Computed values

KBNH5 (#14) by HSE06+D3 => calculated minimum direct band gap 5.47 eV, density ρ 1.30 g cm⁻³
ZnTlF3 (#221) by HSE06 => calculated minimum direct band gap 5.22 eV
NiMg3O4 (#221) by r²SCAN+U+rVV10 => calculated minimum direct band gap 4.31 eV
CaCdTe2 (I-42d) by r²SCAN+rVV10 => calculated minimum direct band gap 2.40 eV
Fe2Se3O9 (#176) by HSE06 => calculated minimum direct band gap 3.68 eV, density ρ 3.96 g cm⁻³, energy relative to competing phases -27 meV per atom
ZrAg2TeO6 (#12) by HSE06 => calculated minimum direct band gap 3.48 eV
perovskite NaSbO3 (Pnma) by HSE06 => calculated minimum direct band gap 3.02 eV [expt.: NaSbO3 (ilmenite, R-3): band gap 3.6 eV]
Cd4Te2SeS (I-42m) by HSE06 => calculated minimum direct band gap 1.34 eV
RbLiO (Pnma) by HSE06 => calculated minimum direct band gap 3.84 eV, density ρ 3.52 g cm⁻³, energy relative to competing phases -5 meV per atom
ScLiF4 (#60) by HSE06 => calculated minimum direct band gap 8.98 eV
RaSi7P10 (#1) by HSE06 => calculated minimum direct band gap 1.54 eV, calculated band gap with SOC 1.44 eV
La2Sr2O5 (#63) by HSE06 => calculated minimum direct band gap 4.58 eV, calculated band gap with SOC 4.48 eV
Ca2NbO4 (Pbam) by r²SCANh => calculated minimum direct band gap 1.86 eV, density ρ 4.39 g cm⁻³, energy relative to competing phases 62 meV per atom
Bi2Sn3Se6 (R-3m) by HSE06 => calculated minimum direct band gap 0.38 eV, calculated band gap with SOC 0.00 eV
Ac2MnO5 (Pnma) by HSE06 => calculated minimum direct band gap 4.02 eV
LuP3O9 (#9) by HSE06 => calculated minimum direct band gap 7.72 eV